First-principles data

PBEsol+D3(BJ) run on AuAlAsCl [No. 160] finished: electron effective mass m* = 0.20 m_0
PW91 run on ordered K0.5Na0.5H2N [No. 6], external pressure of 3 GPa finished: electron effective mass m* = 0.41 m_0
PBEsol run on ordered In0.5Sc0.25Al0.25N [No. 156] finished: electron effective mass m* = 0.17 m_0
optB88-vdW run on Al2AsPO8 [No. 16], -2.4% biaxial strain in (100), no Poisson relaxation finished: electron effective mass m* = 0.76 m_0
MS2 run on RbSn2Sb3O12 [No. 148] finished: electron effective mass m* = 0.38 m_0
LDA run on MgCdZnO3 [Cm], at 4 GPa finished: electron effective mass m* = 0.17 m_0
PBE run on ScGa2Al3N6 [No. 8] finished: electron effective mass m* = 0.27 m_0
rev-vdW-DF2 run on H2TeO3 [P1] finished: electron effective mass m* = 0.81 m_0
LDA run on In4Ga4SSe7 [P3m1] finished: electron effective mass m* = 0.08 m_0
r2SCAN+D3(BJ) run on Al3As2Sb [No. 119], +0.75% strain applied along the [001] axis (remark: doubtful) finished: electron effective mass m* = 0.33 m_0
PBE run on Cs2BiPO4 [No. 5] finished: electron effective mass m* = 0.99 m_0
r2SCAN run on ordered PbS0.2Se0.8 [No. 71] (remark: doubtful) finished: electron effective mass m* = 0.16 m_0
PBEsol run on KCu2VSe4 [Ama2], -1% biaxial strain in the (100) plane (remark: doubtful) finished: electron effective mass m* = 2.67 m_0
PBE run on Pb2SnTiO6 [P21/c] (remark: doubtful) finished: electron effective mass m* = 0.69 m_0
PBEsol run on Cs2K3CuO2Te [No. 115] finished: electron effective mass m* = 0.47 m_0
PBEsol run on ordered Mg0.25Zn0.75O [No. 156], (0001)-plane biaxial strain: +0.8% finished: electron effective mass m* = 0.19 m_0
PBE+D3(BJ) run on LiPO3 [No. 160] finished: electron effective mass m* = 0.72 m_0
TPSS run on Ta3SbO10 [No. 6], +1.6% strain applied along the [100] axis finished: electron effective mass m* = 1.29 m_0
GFN1-xTB (tight binding) run on WS2 [No. 194], (0001)-plane biaxial strain: +2.4% finished: electron effective mass m* = 0.54 m_0
SCAN run on ordered PbS0.75Se0.125Te0.125 [No. 166], -1% strain applied along the [0001] axis finished: electron effective mass m* = 0.16 m_0
PBE+D3(BJ) run on 1T-HfS2 [No. 164], (0001)-plane biaxial strain: -3% finished: electron effective mass m* = 0.42 m_0
PBEsol run on ordered LaTa0.5Nb0.5O4 [No. 5] (remark: doubtful) finished: electron effective mass m* = 2.28 m_0
PBE run on Pd3Nb2Se8 [Pbam], at 3 GPa finished: electron effective mass m* = 0.50 m_0
PBE+D3(BJ) run on LiOH [No. 129] finished: electron effective mass m* = 0.68 m_0